Calculated properties

When InAlSe3 in Cc is calculated with GGA-PBEsol, the bulk modulus B0 is 29 GPa.
We ran Stillinger-Weber (force field) on Cd2Hg2SSe3 in P3m1 and found that its bulk modulus B0 is 55 GPa.
When CdSc2O4 in Fd-3m is calculated with MACE-MPA-0+D3(BJ) (machine-learned potential), the bulk modulus B0 is 144 GPa.
When RbAuSe2 in P4/mbm is calculated with SevenNet-l3i5 (machine-learned potential), the bulk modulus B0 is 17 GPa.
When Zr2GeAsTe2 in P-4m2 is calculated with rVV10, the bulk modulus B0 is 69 GPa.
We ran GGA-PBEsol on LaLu2In3 in P4/mmm and found that its bulk modulus B0 is 63 GPa.
When CsKRb2Mg4P4 in I4mm is calculated with PET-OMat-S (machine-learned potential), the bulk modulus B0 is 22 GPa.
We ran PET-OMat-S (machine-learned potential) on CsKNa2Te2 in P4mm and found that its bulk modulus B0 is 15 GPa.
When RuIr3Ga4 in Im-3m is calculated with DFT-LDA, the bulk modulus B0 is 264 GPa.
When Sc2Ni2Te in P-6m2 is calculated with r2SCAN meta-GGA, the bulk modulus B0 is 91 GPa.
We ran GGA-PBEsol on Ti3TaZn2 in P-3m1 and found that its bulk modulus B0 is 137 GPa.
We ran PET-OMat-S (machine-learned potential) on Ag2Ga2S3Te in C2 and found that its bulk modulus B0 is 52 GPa.
We ran GGA-PBEsol on ordered ZnTe0.25Se0.75 in Cm and found that its bulk modulus B0 is 28 GPa.
When Cd2Zn5S5Te2 in R3m is calculated with PET-OMat-S (machine-learned potential), the bulk modulus B0 is 53 GPa.
When Li3HfZr2Se6 in P-31m is calculated with GGA-PBEsol, the bulk modulus B0 is 58 GPa.
When Sc2Ni2Pb in Immm is calculated with GGA-PBEsol, the bulk modulus B0 is 107 GPa.
We ran PET-OMat-S (machine-learned potential) on BaAg2ZnSn in Imm2 and found that its bulk modulus B0 is 45 GPa.
We ran MACE-MPA-0 (machine-learned potential) on SrLu2S4 in Fd-3m and found that its bulk modulus B0 is 58 GPa.
We ran GGA-PBEsol on WSi2C3 in P3m1 and found that its bulk modulus B0 is 232 GPa.
We ran PET-OMAD-S (machine-learned potential) on Y4In3GaSe2 in Pm and found that its bulk modulus B0 is 68 GPa.
We ran GGA-PBEsol on Ti5WAu2 in P-4m2 and found that its bulk modulus B0 is 176 GPa.
We ran PET-OMat-S (machine-learned potential) on La3Zn2Ga in Cmmm and found that its bulk modulus B0 is 46 GPa.
We ran GGA-PBEsol on Al4Sn in I4/m and found that its bulk modulus B0 is 66 GPa.
We ran PET-MAD-S 1.6 (machine-learned potential) on Ca2Cu3Si in R-3m and found that its bulk modulus B0 is 73 GPa.